Q: What does PET-MAD-S 1.6 (machine-learned potential) give for Cu<sub>2</sub>AsF [P-4m2] (remark: without LO-TO splitting)?
A: The highest-frequency Γ mode without LO–TO splitting is 284 cm⁻¹.

Q: What does DFT (PBEsol) give for CoNiC4 [R-3m]?
A: The formation energy from the elements is 1.68 eV atom⁻¹.

Task: estimate the GFN1-xTB (tight binding) result for GeSi<sub>11</sub> [P3m1] (remark: without LO-TO splitting).
Answer: highest-frequency Γ mode without LO–TO splitting 444 cm⁻¹

Task: estimate the mBJ result for ScAl<sub>3</sub>O<sub>6</sub> [Cm] (keeping the ScGa<sub>3</sub>O<sub>6</sub> lattice).
Answer: directional harmonic mean hole mass ⟨1/m<sub>h</sub>*⟩⁻¹ 1.892 m_e

Q: What does DFT (PBEsol) give for SiZr2GeO8 [P-4m2]?
A: The average electron effective mass is 0.30 m_e.

Q: What does DFT-LDA give for NaAsF<sub>4</sub> [R-3m] (remark: without LO-TO splitting)?
A: The highest-frequency Γ mode without LO–TO splitting is 463 cm⁻¹.

Task: estimate the DFT (PBE) result for half-Heusler LuNiBi.
Answer: mean atomic volume 22.0 Å^3/atom

Q: What does DFT (PBEsol) give for ZrSi3C2Ge2 [P3m1]?
A: The DOS within ~0.2 eV of E<sub>F</sub> is 0.309 states/eV per atom.

Task: estimate the PBE+D3(BJ) result for SnPtS<sub>4</sub> [P2/m].
Answer: directional harmonic mean hole mass ⟨1/m<sub>h</sub>*⟩⁻¹ 0.504 m_e

Q: What does DFT (PBEsol) give for NaCl-type YBi?
A: The DOS within ~0.2 eV of E<sub>F</sub> is 0.152 states/eV per atom, the mean carrier speed at the Fermi energy is 7.524 10⁵ m/s, the Hill-averaged shear modulus G<sub>H</sub> is 35.67 GPa, the VRH Young's modulus is 90.08 GPa, the single-crystal elastic constant C11 is 154.6 GPa and the single-crystal elastic constant C12 is 17.54 GPa.

Q: What does DFT (PBEsol) give for Te<sub>8</sub>O [C2]?
A: The mean atomic volume is 29.0 Å^3/atom.

Task: estimate the PBE+D3(BJ) result for Ca3Ga2O5Cl2 [I4/mmm] (-2% uniaxial strain along [110]).
Answer: lattice constant a 3.797 angstrom, unit-cell edge length c 23.38 angstrom, crystallographic density D<sub>x</sub> 4.046 g/cc, mean nearest-neighbour (NN) spacing 2.215 angstrom, shortest Ca nearest-neighbour distance 2.396 angstrom and longest Ca bond length in the first coordination shell 2.896 angstrom

Q: What does DFT-LDA give for RuTaO<sub>4</sub> [Cmmm]?
A: The DOS within ~0.2 eV of E<sub>F</sub> is 0.653 states/eV per atom, the spin polarisation near the Fermi level is -40.52 % and the maximum spin magnetic moment on a single atom is 0.585 μ_B.

Q: What does DFT-LDA give for Li<sub>3</sub>As [P6<sub>3</sub>/mmc]?
A: The B<sub>0</sub> is 40 GPa.

Task: estimate the DFT (PBEsol) result for Cd<sub>2</sub>SSe [I2<sub>1</sub>2<sub>1</sub>2<sub>1</sub>] ((001) in-plane biaxial strain of +2%, no out-of-plane cell relaxation).
Answer: directional harmonic mean hole mass ⟨1/m<sub>h</sub>*⟩⁻¹ 0.190 m_e, strain energy per atom 6.620 meV per atom and direction-averaged in-plane stress σ<sub>ip</sub> (positive for tension) 2.191 GPa

Q: What does DFT-LDA give for ReWS<sub>3</sub>Se [P3m1] (remark: doubtful)?
A: The spin polarisation near the Fermi level is -15.00 %.